With DFT (PBE), we obtain for Fe₃Co₂Cu₇ in No. 115 (under an applied pressure of 8 GPa) a DOS near E_F (about ±0.4 eV) of 0.864 states/eV per atom, a spin polarization ratio near the Fermi energy of -61.49 % and a largest local spin magnetic moment μ_spin of 2.584 μB.

Calculations on HfTa₃Cr₂C₆ in No. 5 (spin polarization neglected) with DFT (r2SCAN) yield a DOS near E_F (about ±0.4 eV) of 0.622 states/eV per atom.

With DFT (PBE), we obtain for Hf3TiN4 in P21/m a DOS near E_F (about ±0.4 eV) of 0.323 states/eV per atom.

Calculations on Zr₅CuSn₃ in No. 193 (+3% strain applied along the [0001] axis) with DFT (PBEsol) yield a DOS near E_F (about ±0.4 eV) of 0.805 states/eV per atom, a strain energy of 10.36 meV atom⁻¹ and a uniaxial stress σ (positive in tension) of 5.330 GPa.

Calculations on ZnMnTe₂ in No. 47 with DFT (PBE) yield a DOS near E_F (about ±0.4 eV) of 0.289 states/eV per atom and a largest local spin magnetic moment μ_spin of 4.000 μB.

Calculations on fcc cobalt (spin polarization neglected) with DFT (r2SCAN) yield a DOS near E_F (about ±0.4 eV) of 1.953 states/eV per atom.

With DFT (PBE), we obtain for PdMoS4 in Imma a DOS near E_F (about ±0.4 eV) of 0.588 states/eV per atom.

With DFT (PBEsol), we obtain for Si₃As₄ in No. 227 (remark: doubtful) a DOS near E_F (about ±0.4 eV) of 0.428 states/eV per atom.